DFT results

neutral Zn atom interacting with a neutral Hf atom in vacuum, lowest electronic state found, head-on collision, vs. center-of-mass energy
functional: scalar-relativistic PBE0
remark: not checked against measurements
r_min at 300 eV: 0.866 Å
r_min at 1000 eV: 0.652 Å
r_min at 3000 eV: 0.4763 Å

clean Ru(0001) surface, bis(ethylcyclopentadienyl)ruthenium adsorbed on a full inhibitor layer of chlorotrimethylsilane (bound by SiMe3Cl → SiC3H8Cl* + ½ H2; 1.9 per nm²), A = 1.57 nm² per cell
functional: transition-state theory on rev-vdW-DF2//r2SCAN+rVV10
remark: not checked against measurements; with estimated vibrations
Arrhenius desorption activation energy of the intact molecule at 250 °C: 1.15 eV
common logarithm of k_des in s⁻¹ for the molecularly adsorbed species leaving intact at 150 °C: 4.8
common logarithm of k_des in s⁻¹ for the molecularly adsorbed species leaving intact at 250 °C: 7.5
common logarithm of k_des in s⁻¹ for the molecularly adsorbed species leaving intact at 350 °C: 9.2

gas-phase reaction RuCl3 + SiH4 → RuHCl2 + SiH3Cl
functional: transition-state theory on ωB97M-V//PBE0-D3(BJ)
remark: not checked against measurements; unsure, as CCSD(T) disagrees; the reactants first form a complex; oxidative addition wasn't searched
log10 of the reaction frequency per molecule (s⁻¹) in 100 Pa of co-reactant at 200 °C: 4.1
log10 of the reaction frequency per molecule (s⁻¹) in 100 Pa of co-reactant at 300 °C: 3.9
log10 of the reaction frequency per molecule (s⁻¹) in 100 Pa of co-reactant at 400 °C: 3.7

InGaZnO₄ quenched into the amorphous state at 3 K ps⁻¹, O atom (neighbours Zn at 2.08 Å (which has 4 O), Ga at 2.13 Å (4 O), In at 2.16 Å (6 O), In at 2.17 Å (5 O); 2.52 Å from the defect) at interstitial H (charge -1; as H on metal; nearest metals Ga at 1.6 Å, Zn at 1.8 Å, Zn at 2.5 Å, Ga at 2.6 Å and Zn at 2.7 Å)
functional: LAK ΔSCF on r2SCAN geometries
remark: not checked against measurements; a learned potential made the glass; usually not the lowest form at this charge; without the cell's charged background, about 0.2 eV higher per unit of positive charge
O 1s XPS binding energy shift vs. the mean over O atoms in the defect-free film: -0.58 eV

SiC (P6₃mc), thallium occupying the silicon site at a single Shockley fault with (4,2) stacking on the (0001) plane, 6H, Zhdanov sequence towards the Si face, q = -1
functional: DFT-r2SCAN
remark: not checked against measurements
dopant segregation energy at the site closest to the fault plane, taken from the side of the polar fault with the lower dopant energy, negative values meaning segregation is favored: 0.018 eV
dopant segregation energy at the most favorable site near the fault, taken from the side of the polar fault with the lower dopant energy, negative values meaning segregation is favored: -0.044 eV

gaseous Al(C5Me5)Me⁻, singlet, rearranged, anion of: methyl(pentamethylcyclopentadienyl)aluminium
functional: ωB97X-D3(BJ)
shortest Al–C distance: 2.060 Å

amorphous In-Zn-O with In:Zn = 1:3, O atom (bonded to 2 In and 2 Zn; 3.16 Å from the defect) at interstitial H (charge -1; as a hydroxyl; nearest metals Zn at 2.3 Å, Zn at 2.5 Å, Zn at 2.6 Å, In at 2.7 Å and Zn at 3.0 Å)
functional: DFT-r2SCAN
remark: not checked against measurements; a learned potential made the glass; it may ionize in a larger cell; metals trap two of the electrons, and in HSE06 such forms are almost never as stable as charge +1; without the cell's charged background, about 0.2 eV higher per unit of positive charge; with the core hole its sign may differ
O 1s binding energy shift in the initial-state approximation, relative to the O mean in the pristine film: 0.51 eV
initial-state chemical shift of the O 1s XPS binding energy from the same atom's defect-free value: 0.02 eV

hexagonal Pd₂Ge (P6̄2m), cell and coordinates from the r²SCAN meta-GGA
functional: DFT-r2SCAN
ballistic conductance per unit area across the (0001) plane: 0.522 ×10¹⁵ S/m²
ballistic conductance per unit area across the (101̄0) plane: 0.398 ×10¹⁵ S/m²
ballistic conductance per unit area across the (112̄0) plane: 0.400 ×10¹⁵ S/m²
ballistic conductance per unit area across the (101̄1) plane: 0.481 ×10¹⁵ S/m²